When one impact of a neutral 75 eV Ar atom on Si(100)-(2×1), with one Cl on each dimer atom (incident along the normal, aimed at a point 0.1 Å from the highest Si atom, on a line that passes 0.75 Å from Cl 1.9 Å above the top and 0.10 Å from Si at the top, slab at 0 K, depths below the host's highest atom, negative above it) is calculated with r²SCAN molecular dynamics (remark: one trajectory, not a mean), the potential energy change at 19.6 fs is 16.44 eV, the potential energy change at 24.5 fs is 5.82 eV, the potential energy change at 63.1 fs is 22.76 eV, the potential energy change at 176 fs is 47.53 eV, the potential energy change at 296 fs is 36.84 eV and the potential energy change at 392 fs is 28.30 eV. We ran r²SCAN molecular dynamics on one impact of a neutral 5 eV Cl atom on bare TiN(100) surface (polar angle 0°, impact parameter 1.08 Å relative to the outermost N and 1.12 Å relative to Ti 0.2 Å below the top, 0 K, depth referenced to the highest host atom (negative above)) (remark: one trajectory, not a mean) and found that its potential energy change at 91.7 fs is -1.10 eV, its potential energy change at 107.9 fs is -0.51 eV, its potential energy change at 128.3 fs is -0.12 eV, its potential energy change at 150.7 fs is 0.44 eV, its potential energy change at 173.1 fs is 0.24 eV and its potential energy change at 215.2 fs is 2.75 eV. We ran r²SCAN molecular dynamics on one impact of a neutral 25 eV H atom on WS<sub>2</sub> in the monolayer limit (polar angle 0°, impact parameter 0.49 Å relative to the outermost S and 1.42 Å relative to W 1.6 Å below the top, 0 K, depth referenced to the highest host atom (negative above)) (remark: the pseudopotentials make the closest collision's repulsion too low; one trajectory, not a mean) and found that its potential energy change at 72.7 fs is 4.97 eV and its potential energy change at 565.3 fs is 5.33 eV. When one impact of a neutral 50 eV Ar atom on adsorbate-free α-Al<sub>2</sub>O<sub>3</sub>(0001) (incident along the normal, aimed at a point 0.1 Å from the highest Al atom, on a line that passes 0.10 Å from Al at the top and 1.61 Å from O 0.1 Å below the top, slab at 0 K, depths below the host's highest atom, negative above it) is calculated with r²SCAN molecular dynamics (remark: one trajectory, not a mean), the potential energy change at 52.3 fs is 21.62 eV, the potential energy change at 75.3 fs is 17.95 eV, the potential energy change at 94.5 fs is 14.47 eV, the potential energy change at 112.3 fs is 16.11 eV, the potential energy change at 129.6 fs is 13.00 eV and the potential energy change at 171.8 fs is 11.75 eV. When the recoil ejection of HfCl from the surface of reconstruction of clean monoclinic HfO<sub>2</sub>(001) in which 2 Cl were then put in place of O at 0.9 per nm² (one run with HfCl recoiling as a unit at an initial 20.65 eV along the outward normal, bound to the surface by 4 Hf–O bonds, its Hf starting 1.77 Å below the uppermost atom, 1.06 nm² supercell at 0 K) is calculated with r²SCAN molecular dynamics (remark: may be off, as the trajectory didn't conserve energy well), the potential energy change at 117.64 fs is 11.80 eV, the potential energy change at 144.55 fs is 13.68 eV, the potential energy change at 177.55 fs is 14.61 eV, the potential energy change at 222.55 fs is 15.10 eV and the potential energy change at 273.54 fs is 15.27 eV. When the recoil ejection of InF from the surface of F-for-OH exchanged (3.4 nm⁻²) reconstructed amorphous InGaZnO<sub>4</sub> with OH (centre-of-mass kick of 8.959 eV on InF along the outward normal, anchored by 4 In-O and 1 In-F bonds, In lying 1.99 Å under the highest atom, 1.16 nm² cell, 0 K, one trajectory) is calculated with r²SCAN molecular dynamics (remark: may be off, as the trajectory didn't conserve energy well; a learned potential made the glass), the potential energy change at 14.8 fs is 0.96 eV, the potential energy change at 31.3 fs is 2.20 eV, the potential energy change at 47.8 fs is 3.36 eV, the potential energy change at 70.3 fs is 4.28 eV, the potential energy change at 95.8 fs is 5.29 eV and the potential energy change at 133.3 fs is 6.19 eV. When one impact of a neutral 25 eV Ar atom on bare MgO(100) surface (incident along the normal, aimed at a point 0.1 Å from the middle of the widest gap between the top atoms, on a line that passes 1.40 Å from O at the top and 1.45 Å from Mg at the top, slab at 0 K, depths below the host's highest atom, negative above it) is calculated with r²SCAN molecular dynamics (remark: the total energy wasn't well conserved; one trajectory, not a mean), the potential energy change at 217.7 fs is 6.85 eV. When the recoil ejection of GeCl from the surface of (100) germanium substrate, originally bare with buckled dimers in a p(2×2) pattern, that has taken up 6.3 × 10¹⁴ Cl atoms cm⁻² (single trajectory, recoil energy 6.591 eV, whole GeCl group kicked along the outward surface normal, 3 Ge–Ge bonds to the surface, group's Ge atom 2.03 Å below the topmost atom, 1.28 nm² cell, 0 K) is calculated with r²SCAN molecular dynamics, the potential energy change at 166.52 fs is 4.69 eV and the potential energy change at 202.25 fs is 4.95 eV.